Compound, System, Method, Remark, Result
dangling bond of O3≡Si• type near the Si(110)/SiO2 interface, 4.3 angstroms inside the SiO2 (amorphous) from interface 2, DFT-HSE06, one site in one model; one charge is only metastable; this method missed its lab check, "defect level (0/-1) above E_V of silicon 2.01 eV; trap depth below the Si conduction band, 0/-1 transition -0.88 eV; thermodynamic charge-state transition energy (0/-1) measured from the valence band top of amorphous SiO2 5.60 eV; (0/-1) charge transition level below the CBM of amorphous SiO2 1.87 eV"
interstitial O near the interface of HfO2/SiO2 on Si(110), "0.7 Å into the amorphous SiO2 from interface 3, the second interface of SiO2 with HfO2, bonded to 1 Hf + 1 O at charge 0, bonded to 3 Hf at charge -2", TASK, one site in one model; one charge is only metastable; a lower state of another sort isn't counted; the defect moves or rebonds away from this site; its depth differs with its charge; the same calculation in HSE06 missed its lab check, defect level (0/-2) above E_V of silicon -1.78 eV; defect level (-1/-2) above E_V of silicon -1.66 eV
V_N defect in the interface region of Si4O5N2 on Si(001), "within a-Si4O5N2, 3.4 Å beyond interface 1, first shell of 3 Si", HISS, one site in one model; the defect moves or rebonds away from this site; includes a wider rearrangement of the stack; the same calculation in HSE06 missed its lab check, defect level (+1/0) above E_V of silicon 1.27 eV
V_O defect in the interface region of HfO2 on Si(001), "in a-HfO2 at a distance of 0.3 Å from interface 1, where the upper Si(001) surface meets HfO2, position coordinated to 1 Hf and 2 Si", DFT-HSE06, one site in one model; one charge is only metastable; the defect moves or rebonds away from this site; a nearby site is lower; this method missed its lab check, "defect level (+1/0) above E_V of silicon -0.54 eV; trap depth below the Si conduction band, +1/0 transition 1.66 eV; thermodynamic charge-state transition energy (+1/0) measured from the valence band top of amorphous HfO2 1.65 eV; (+1/0) charge transition level below the CBM of amorphous HfO2 3.91 eV"
Si dangling bond (backed by two Si and one O) with P in place of the Si near the interface of Al2O3 on Si(001), "0.6 Å beneath the top (001) surface of Si in contact with Al2O3, interface 1", HISS, one site in one model; the same calculation in HSE06 missed its lab check, defect level (0/-1) above E_V of silicon 0.93 eV
O vacancy near the interface of Hf0.5Zr0.5O2 on SiO2 on Si(001), "3.7 Å into the amorphous Hf0.5Zr0.5O2 from interface 3, the second interface of SiO2 with Hf0.5Zr0.5O2, at a site bonded to 2 Hf + 1 Zr", HISS, one site in one model; a metastable level in HSE06; not converged with the cell's size; the same calculation in HSE06 missed its lab check, defect level (+1/0) above E_V of silicon 0.67 eV
interstitial H near the interface of Si3N4 on Si(001), "8.5 Å into the Si from interface 1, bonded to 2 Si at charge +1, bonded to 1 Si at charge -1", DFT-r2SCAN, one site in one model; the same calculation in HSE06 missed its lab check, defect level (+1/-1) above E_V of silicon 0.62 eV
threefold-coordinated Si atom (Si_3≡Si•) near the interface of Al2O3/SiO2 on Si(001), "0.7 Å from the bottom SiO2/Si(001) interface (interface 4), on the Si side", HISS, one site in one model; the same calculation in HSE06 failed its lab check, defect level (+1/0) above E_V of silicon 0.08 eV; defect level (0/-1) above E_V of silicon 1.22 eV